{"formula": "regular In-O bond near the interface of Al2O3 on cation-terminated In0.5Ga0.5As(001)", "case": "0.5 Å into the amorphous Al2O3 from interface 1, the upper cation-terminated (001) face of In0.5Ga0.5As against Al2O3, total charge 0, reaction: among the atoms of In-O + H2, a step that breaks As-In, As-In, Ga-O, In-O and H-H and forms In-O, In-O, Ga-H and O-H", "xc": "HISS + transition-state theory with a kT/h prefactor", "remark": "one path at one site in one model; a more direct path may be much lower; not checked against measurements", "log10 of the zero-point-corrected forward rate per second (at 125 °C)": 5.1, "log10 of the zero-point-corrected forward rate per second (at 400 °C)": 8.5}